Computed values

crystal; space group; case; functional; remark; result
the aqueous equilibrium [Ru(C3H2O4)(H2O)4] + C3H2O4²⁻ ⇌ [Ru(C3H2O4)2(H2O)2]²⁻ + 2 H2O; -; ligand, in any protonation state: malonate; ωB97M-V/C-PCM//B3LYP-D4 with no outer waters; the same calculation in ωB97M-V/SMD missed its lab check; log10 of the stability constant at 25 °C 14.9
amorphous mixed oxide of indium, gallium and zinc in the atomic proportions 4:1:1; -; "O atom (bonded to 3 In and 1 Zn; 2.86 Å from the defect) at an O vacancy with one H 3.5 Å away (charge -1; as H on metal; the missing O was bonded to 2 In and 1 Ga; the metals nearest to the vacant site are In at 1.7 Å, In at 1.8 Å, In at 2.1 Å, In at 3.0 Å and In at 3.6 Å)"; r2SCAN; "such values missed their lab check; a learned potential made the glass; it may ionize in a larger cell; metals trap two of the electrons, and in HSE06 such forms are almost never as stable as charge +1"; "¹⁷O quadrupole coupling C_Q (eQV_zz/h) 3.00 MHz; η (EFG) 0.30"
Zn at the Mo(110)/TiN(111) coincidence interface with N-terminated TiN; -; most favorable segregation site, 1 solute per 0.98 nm², supercell with 14:13 surface cells, rotation angle 0.8°, in-plane strains in TiN of 0.2% and -2.7%; r2SCAN; an idealized interface, with no sites tried inside the TiN; "nearest Mo neighbour distance from the Zn solute 2.68 angstrom; Zn solute charge from Bader analysis -0.20 e; V_Vor(Zn solute) 16.3 Å^3"
Pd in place of one Si atom 2.1 Å below the Sc-terminated ScSi(010) surface; -; axes c < a < b; rev-vdW-DF2; "this method missed its lab check on pure metals; reference state: run without spin, though it may be magnetic"; segregation energy relative to the equivalent site 5.4 Å below the surface (negative if this site is favored) -0.17 eV
InGaZnO4 (IGZO); P2/m; (F_i + Li_Zn) complex, Ga and Zn ordered in rows, charge -1, spin 1/2, about C1 symmetry, nucleus: Zn with 5 O at 1.97 to 2.12 Å, 2.12 Å from the atom with the most spin; HSE06; the isotropic part lacks core polarization; "isotropic part of the zinc-67 hyperfine coupling -20.1 MHz; axial component (A∥ − A_iso)/2 of the ⁶⁷Zn hyperfine tensor 1.14 MHz"
rock-salt magnesium oxide; -; (Na_Mg + Na_Mg) complex, charge -1, spin 1/2, about C2v symmetry, nucleus: O with 4 Mg at 2.05 to 2.19 Å and 2 Na at 2.30 Å, with the most spin; PBEsol on HSE06 geometries; HSE06, which gave the structure, may spread the hole too far; "isotropic ¹⁷O HFCC -13.8 MHz; ¹⁷O anisotropic HFCC A_aniso (A∥ = A_iso + 2A_aniso) -56.2 MHz; nuclear quadrupole coupling constant of ¹⁷O -6.36 MHz; site spin magnetisation (Voronoi-cell integration) 0.380 electrons"
dissociation step *CH3OH → *CH3 + *OH on O/Ru(10-15) with 8.9 O atoms per nm² already on the surface; -; surface cell area 1.35 nm²; harmonic transition-state theory on rev-vdW-DF2; "this method missed its lab check on clean surfaces' barriers; the search may have missed a lower arrangement of the layer"; "log10 of the forward rate constant in s⁻¹ at 200 °C -4.8; log10 of the forward rate constant in s⁻¹ at 300 °C -1.6; log10 of the forward rate constant in s⁻¹ at 400 °C 0.6; log10 of the reactive sticking coefficient at 300 °C, neglecting site blocking by the layer -9.3"
additional Br atom in a-TiSi; -; in one cell, at the highest saddle of the easiest endless path, with nearby atoms Ti 2.42, Ti 2.52, Ti 2.55, Si 2.56, Ti 2.56, Si 2.77, Ti 2.77 Å away, without zero-point energy; RPBE on rescaled r2SCAN geometries; "not checked against measurements; a site's energy may be too low, if the glass itself settled; a most stable site has a host atom moved to another place, and a lower one may have been missed; an unconverged hop may be higher; the chain of hops may not join up in DFT; for H in metallic glasses such barriers are mostly above the measured ones; a learned potential made the glass"; activation barrier for diffusion 2.54 eV
N on O's site near the interface of amorphous HfO2 on amorphous SiO2; -; 0.7 Å into the amorphous HfO2 from interface 1, at a site bonded to 1 Hf + 1 Si; TASK; "one site in one model; shallow levels aren't counted"; "equilibrium trap charge state with EF at Ev of a-HfO2 2 e; defect charge state with the Fermi level at the conduction band edge of amorphous HfO2 -1 e"
intermediate of the gas-phase protolysis PtH(CH3)(cod) + H2 → PtH2(cod) + CH4; -; "singlet, whose only reacting bonds are the old Pt-C and the new Pt-H; cod: 1,5-cyclooctadiene"; PW6B95-D3(BJ)//ωB97X-D3(BJ); not checked against measurements; H(298 K) − ΣH(free reactants, 298 K) 46.6 kJ/mol
gaseous PtOBr; -; name: bromooxoplatinum; binary-encounter-Bethe (BEB) theory on Hartree-Fock orbitals with an ωB97M-V threshold; "not checked against measurements; its ionization threshold is unsure; a ground state's spin is unsure; spin-contaminated"; electron-impact total ionization cross section (TICS) at 12 eV 0.373 Å²
the reaction AlH3(N(CH3)3)* → AlH2(N(CH3)3)* + H* on Al/Rh-terminated RhAl(110) precovered with 3.0 PF3 per nm²; -; 1.01 nm² cell; optB88-vdW//rev-vdW-DF2; the same calculation in rev-vdW-DF2 missed its lab check on clean surfaces' barriers; "activation barrier relative to the adsorbed reactant 0.07 eV; ETS − E(gas-phase reactant) -2.88 eV; ΔETS relative to the clean surface (gas-phase reference for both) 0.06 eV"
Co(0001) (clean surface); -; ordered monolayer of the alkyne C12H5F17 (R-C≡CH → RCC* + ½ H2, R = 1H,1H,2H,2H-perfluorodecyl); r2SCAN+rVV10 on rev-vdW-DF2 geometries; "not checked against measurements; a small difference, which magnifies errors"; "reaction energy per additional molecule as coverage goes from 2.72 to 3.17 nm⁻² (negative if favourable) -4.3 eV; reaction energy per additional molecule as coverage goes from 3.17 to 3.81 nm⁻² (negative if favourable) -2.2 eV"
initially bare Ge(100), with buckled dimers (p(2×2)), then modified (added HCl: 3.1 per nm²); -; recoil ejection of H from the surface, kick along the outward normal to the H atom, which has 1 H-Ge bond to the surface and lies 0.52 Å below the highest atom, 1.28 nm² cell at 0 K; r2SCAN; -; "r(H–Ge) of the bond to the substrate prior to the kick 1.54 angstrom; net atomic charge from Bader analysis of the H atom about to be kicked -0.23 e"
amorphous In-Ga-Zn oxide (In:Ga:Zn = 2:3:1); -; "O atom (bonded to 1 In and 2 Ga; to 2 In and 1 Ga without the defect; 2.47 Å from the defect) at interstitial H (charge -1; as H on metal; nearest metals In at 1.8 Å, In at 2.1 Å, Ga at 2.7 Å, Ga at 2.8 Å and In at 3.2 Å)"; LAK on r2SCAN geometries; "such values missed their lab check; a learned potential made the glass; the structure isn't a minimum in HSE06; usually not the lowest form at this charge; includes a lasting rearrangement of the glass"; ¹⁷O quadrupole coupling C_Q (eQV_zz/h) 4.51 MHz
4H-silicon carbide; P6_3mc; (P_C + Be_Si) complex, 4H polytype, charge 0, spin 1/2, on the hexagonal site of Si and the quasi-cubic site of C, about C1 symmetry, nucleus: C with 1 Be at 1.81 Å and 3 Si at 1.85 to 1.86 Å, 2.95 Å from the atom with the most spin; r2SCAN on HSE06 geometries; in a test radical the isotropic part was over 25% off the all-electron value; "¹³C isotropic hyperfine parameter a_iso 16.7 MHz; ¹³C anisotropic hyperfine parameter b (A∥ = a + 2b) 7.45 MHz"